aqueous [CeF4(H2O)3]⁻, distorted capped trigonal prismatic, doublet | ωB97M-V/SMD//B3LYP-D4 with no outer waters | lowest Ce–F WBI 0.53 | max. WBI(Ce–F) 0.64 | min. Ce–O(aqua) Wiberg bond order (WBO) 0.14 | WBI_max(Ce–OH₂) 0.19